Simulation summary

compound; space group; system; theory; result; experimental value
orthorhombic Sb2Se3; Pnma; -1% biaxial strain in the (100) plane; HSE06+D3; "computed smallest direct gap 1.424 eV; energy relative to the unstrained cell 1.282 meV/atom; mean in-plane stress, positive in tension -0.695 GPa"; unstrained Sb2Se3 (orthorhombic, Pnma): smallest direct gap 1.17 eV (298 K)
trigonal KAgHfF6; P312, No. 149; -; TPSSh; computed smallest direct gap 4.696 eV; -